mBEEF predicts that Mg3Y2Zr (P4/mmm, No. 123) has a density of states within about 0.2 eV of the Fermi level of 0.886 states/eV per atom.
r²SCAN predicts that Ta2Pd (Fmmm, No. 69) has a density of states within about 0.2 eV of the Fermi level of 0.750 states/eV per atom and a mean Fermi velocity of 4.672 10⁵ m/s.
HISS predicts that Mg5Ag (R32) has a density of states within about 0.2 eV of the Fermi level of 0.234 states/eV per atom.
BEEF-vdW gives Sn6SiC (P3m1, No. 156) a density of states within about 0.2 eV of the Fermi level of 0.309 states/eV per atom.
GGA-PBEsol predicts that ZrNi2Si2 (I4/mmm, No. 139) has a density of states within about 0.2 eV of the Fermi level of 0.591 states/eV per atom, a Drude plasma energy (mean over directions) of 5.246 eV, a Drude plasma energy (in the basal plane) of 4.603 eV, a Drude plasma energy (along c) of 6.340 eV, a resistivity times mean free path, ρλ (mean over directions) of 9.526 10⁻¹⁶ Ω m² and a resistivity times mean free path, ρλ (in the basal plane) of 11.46 10⁻¹⁶ Ω m².
r²SCAN+SOC predicts that La2Ag3Zn (Cm, No. 8) has a density of states within about 0.2 eV of the Fermi level of 0.756 states/eV per atom.
DFT-LDA gives PtTe (P42/mmc, No. 131) a density of states within about 0.2 eV of the Fermi level of 0.119 states/eV per atom.
r²SCAN predicts that CuAl2-type In2Cu (I4/mcm, No. 140) (+4.5% shear deformation between [001] and [100]) has a density of states within about 0.2 eV of the Fermi level of 0.351 states/eV per atom, an energy relative to the unstrained cell of 2.365 meV/atom and a shear stress of 1.053 GPa.
HSE predicts that TiRh5 (Cmmm, No. 65) has a density of states within about 0.2 eV of the Fermi level of 0.660 states/eV per atom, a shear modulus (Hill average) of 148.1 GPa, a Young's modulus (Hill average) of 375.2 GPa, a Poisson's ratio (Hill average) of 0.267, a longitudinal speed of sound in a polycrystal of 6.401 km/s and a transverse speed of sound in a polycrystal of 3.611 km/s.
GGA-PBEsol gives Ti3HfC2N2 (Cmmm, No. 65) (keeping the Ti3NbC2N2 lattice) a density of states within about 0.2 eV of the Fermi level of 0.305 states/eV per atom.
TM predicts that TaNiSi (F-43m, No. 216) ((001) biaxial strain, ε = -1%) has a density of states within about 0.2 eV of the Fermi level of 0.695 states/eV per atom, a mean Fermi velocity of 3.965 10⁵ m/s, an energy relative to the unstrained cell of 3.184 meV/atom and a mean in-plane stress, positive in tension of -3.224 GPa.
HSE gives FeMn4 (I4/m, No. 87) (keeping the FeNi4 lattice) (remark: doubtful: the cells may be in different spin or electronic states, so their differences needn't come from the stated change) a density of states within about 0.2 eV of the Fermi level of 0.383 states/eV per atom and a spin polarisation near the Fermi level of -42.36 %.
GGA-PBEsol predicts that VMo2N3 (R32, No. 155) has a density of states within about 0.2 eV of the Fermi level of 0.501 states/eV per atom, a shear modulus (Hill average) of 229.1 GPa, a Young's modulus (Hill average) of 570.9 GPa, an elastic constant C11 of 677.4 GPa, an elastic constant C12 of 188.7 GPa and an elastic constant C13 of 201.8 GPa.
HSE predicts that Ti4WRu3 (P4/mmm, No. 123) has a density of states within about 0.2 eV of the Fermi level of 0.377 states/eV per atom.
r²SCAN predicts that InGa2N2As (Imm2, No. 44) ((001) biaxial strain, ε = +0.75%) has a density of states within about 0.2 eV of the Fermi level of 0.098 states/eV per atom, an energy relative to the unstrained cell of 0.806 meV/atom and a mean in-plane stress, positive in tension of 1.071 GPa.
DFT-LDA predicts that Ta2WMo (Fm-3m) (remark: doubtful) has a density of states within about 0.2 eV of the Fermi level of 0.631 states/eV per atom and a mean Fermi velocity of 7.441 10⁵ m/s.
BEEF-vdW predicts that SrPdSb (P63/mmc, No. 194) has a density of states within about 0.2 eV of the Fermi level of 0.871 states/eV per atom.
MS-B86bl gives Ti3ReNi2 (P4/mmm, No. 123) a density of states within about 0.2 eV of the Fermi level of 1.014 states/eV per atom.
OFR2 predicts that Ca2PdPt (Fm-3m, No. 225) has a density of states within about 0.2 eV of the Fermi level of 0.240 states/eV per atom.
MVS gives MnCoPtNi (Pmmm, No. 47) ((001) biaxial strain, ε = -1.5%) a density of states within about 0.2 eV of the Fermi level of 0.885 states/eV per atom, a mean Fermi velocity of 3.441 10⁵ m/s, a spin polarisation near the Fermi level of -62.24 % and a largest spin moment on one atom of 3.664 μB.
N12 predicts that Mn2OSe (P3m1, No. 156) (external pressure of 1 GPa) has a density of states within about 0.2 eV of the Fermi level of 0.562 states/eV per atom, a mean Fermi velocity of 2.424 10⁵ m/s, a spin polarisation near the Fermi level of 24.07 % and a largest spin moment on one atom of 2.269 μB.
HSE gives TiNiCuAl (F-43m, No. 216) ((001) biaxial strain, ε = +0.5%) a density of states within about 0.2 eV of the Fermi level of 0.327 states/eV per atom, a mean Fermi velocity of 4.316 10⁵ m/s, an energy relative to the unstrained cell of 0.355 meV/atom and a mean in-plane stress, positive in tension of 0.846 GPa.
AM05 predicts that MnCo4Cd2In (Pmmm, No. 47) has a density of states within about 0.2 eV of the Fermi level of 1.181 states/eV per atom, a spin polarisation near the Fermi level of -35.49 % and a largest spin moment on one atom of 2.858 μB.
r²SCAN predicts that Ta3In (P4/mmm) has a density of states within about 0.2 eV of the Fermi level of 0.530 states/eV per atom and a mean Fermi velocity of 3.993 10⁵ m/s.
GGA-PBEsol predicts that BaZn2SiGe (Imm2, No. 44) (keeping the BaZn2AlGe lattice) has a density of states within about 0.2 eV of the Fermi level of 0.251 states/eV per atom, a Drude plasma energy (mean over directions) of 2.908 eV and a resistivity times mean free path, ρλ (mean over directions) of 37.92 10⁻¹⁶ Ω m².
mBEEF gives MoPd3 (Pmm2, No. 25) a density of states within about 0.2 eV of the Fermi level of 1.079 states/eV per atom and a mean Fermi velocity of 3.161 10⁵ m/s.
DFT-LDA gives CuNiSn4 (P4/mmm, No. 123) a density of states within about 0.2 eV of the Fermi level of 0.366 states/eV per atom.
DFT-LDA predicts that Sc4Au3In (R-3m, No. 166) ((10-10) biaxial strain, ε = +2%) has a density of states within about 0.2 eV of the Fermi level of 0.868 states/eV per atom, an energy relative to the unstrained cell of 8.346 meV/atom and a mean in-plane stress, positive in tension of 3.373 GPa.
r²SCAN gives WCo2B4 (Immm, No. 71) a density of states within about 0.2 eV of the Fermi level of 0.226 states/eV per atom.
GGA-PBEsol predicts that CoRh2Pt (I-4m2, No. 119) has a density of states within about 0.2 eV of the Fermi level of 1.376 states/eV per atom, a mean Fermi velocity of 3.139 10⁵ m/s, a spin polarisation near the Fermi level of -14.43 % and a largest spin moment on one atom of 1.797 μB.
GGA-PBEsol gives TaGaP (P4/nmm, No. 129) (keeping the TaSiP lattice) a density of states within about 0.2 eV of the Fermi level of 0.354 states/eV per atom.
r²SCAN+rVV10 predicts that HfPbSe3Te (P3m1) (+1.6% biaxial strain in the (0001) plane) has a density of states within about 0.2 eV of the Fermi level of 0.172 states/eV per atom, an energy relative to the unstrained cell of 4.563 meV/atom and a mean in-plane stress, positive in tension of 1.614 GPa.